GaPSe3S (P1, triclinic) | r2SCAN+rVV10 | Ga 4s orbital occupancy per atom: 1.0 | DOS-weighted average of E − E_VBM over occupied Ga 4s states: -7.36 eV | Ga 4p orbital occupancy per atom: 1.7 | P 3p orbital occupancy per atom: 2.9 | Se 4p orbital occupancy per atom: 4.3 | DOS-weighted average of E − E_VBM over occupied Se 4p states: -2.38 eV
TlHBr2 (I4/mcm) | r2SCAN+rVV10 | first-neighbor distance r(H–Br): 1.70 Å | first-neighbor distance r(Tl–Br): 3.40 Å